Calculated properties

With RPBE//rev-vdW-DF2, we obtain for the reaction Hf(CH3)2Cp2(g) + 3 H2(g) + 2 SiH4(g) → HfSi2(s) + 9/2 C2H4(g) + 3 CH4(g) (remark: this method missed its lab check, putting depositions too far uphill) a ΔE_el for the reaction of -3.34 eV, a Gibbs free energy change at 200 °C for gaseous reactants and products each at 1 bar of -3.89 eV, a Gibbs free energy change at 300 °C for gaseous reactants and products each at 1 bar of -4.18 eV and a Gibbs free energy change at 400 °C for gaseous reactants and products each at 1 bar of -4.45 eV.
Calculations on a reaction intermediate for the protolytic cleavage Nb(OH)3Cl2 + H2O → Nb(OH)4Cl + HCl (gas phase) (singlet, whose only reacting bonds are the old H-O and the new Nb-O) with r2SCAN-D4//ωB97X-D3(BJ) (remark: not checked against measurements) yield an enthalpy at 298 K with respect to the infinitely separated reactants of -16.0 kJ/mol.
Calculations on vanadium incorporated on the Y sublattice in cubic yttrium oxide (on the Y site with 6 O neighbours at a mean 2.28 Å, net spin 2 μB at charge 0 and 3 μB at charge -1) with DFT-r2SCAN (remark: such barriers missed their lab check, and real ones can be far lower) yield a nonradiative electron capture barrier in the Marcus approximation, charge state 0 before capture of 0.00 eV.
With PBE0-D3(BJ) on r2SCAN+rVV10 geometries, we obtain for the reaction Si-C + HBr → Si-Br + H-C of one molecule with one Si-C bond in SiOCN glass (H atomic fraction 11%, model stoichiometry Si40O40N18C10H14) (at one 1.98 Å bond picked for a low transition state and for a low product, with the attacked Si bonded to 2 O, 1 N and 1 C, and the leaving C to 2 H and 2 Si at angles of 97°, 109° and 140° to the bond) (remark: the glass is a bond-switching model) a theoretical supercell bandgap at the Γ point prior to insertion of the molecule of 6.46 eV, a theoretical reactant-state energy gap of the cell at the Gamma point (molecule alongside) of 6.47 eV, a theoretical HOMO–LUMO gap of the transition-state cell at Γ of 4.85 eV and a theoretical Γ-point electronic gap of the cell in the reaction's final state of 6.55 eV.
With DFT-HSE06, we obtain for Al incorporated on the Si sublattice adjacent to a C antisite on the Si site in 4H-silicon carbide (4H polytype, charge 0, spin 1/2, on the quasi-cubic site of Si and the quasi-cubic site of Si, about C1 symmetry, nucleus: C with 3 Si at 1.85 to 1.87 Å and 1 Al at 1.96 Å, 3.26 Å from the atom with the most spin) a ¹³C Fermi contact term a of 9.55 MHz, a ¹³C anisotropic hyperfine parameter b (A∥ = a + 2b) of 10.0 MHz, a net unpaired spin inside the atomic Voronoi polyhedron of 0.091 electrons, an atomic s spin population ρ_s (PAW sphere) of 0.003 electrons and an atomic p spin population ρ_p (PAW sphere) of 0.055 electrons.
Calculations on an O atom (neighbours Ga at 1.85 Å (which has 4 O), Ga at 1.88 Å (4 O), Ga at 1.93 Å (4 O); 2.43 Å from the defect) at an O vacancy (charge +2; the missing O was bonded to 3 Ga; nearest metals Ga at 2.0 Å, Ga at 2.1 Å, Ga at 2.7 Å, Ga at 2.7 Å and Zn at 3.2 Å) in amorphous Ga-Zn mixed oxide with a molar Ga-to-Zn ratio of 5:1 (1 eV broadening, energy scale calibrated to ZnO's measured peak) with r2SCAN with a full core hole (remark: not checked against measurements; a learned potential made the glass) yield an O K-edge XAS peak cross-section (1st of 2 peaks) of 1.35 Mb and a X-ray absorption cross-section σ at the 2nd of 2 O K-edge peaks of 0.94 Mb.
Calculations on N on O's site next to Sc on Zr's site in monoclinic ZrO2 in P21/c (charge +1, spin 1/2, on the O site with 3 Zr at a mean 2.09 Å, about C1 symmetry, nucleus: Sc with 6 O at 2.06 to 2.27 Å and 1 N at 2.13 Å, part of the defect, 2.13 Å from the atom with the most spin) with DFT-HSE06 yield a net unpaired spin inside the atomic Voronoi polyhedron of -0.004 electrons, an atomic s spin population ρ_s (PAW sphere) of -0.001 electrons, an atomic p spin population ρ_p (PAW sphere) of -0.001 electrons and a d contribution to the site's PAW-sphere spin magnetisation of -0.007 electrons.
With DFT-r2SCAN, we obtain for the recoil ejection of NH from the surface of AlN(10-10), with one NH2 on each top Al and one H on each top N (kick along the outward normal to the group NH as a whole, which has 3 N-Al bonds to the surface and whose N lies 2.61 Å below the highest atom, 0.93 nm² cell at 0 K) (remark: not checked against measurements) an unrelaxed removal energy of neutral NH (all atoms fixed) of 7.90 eV.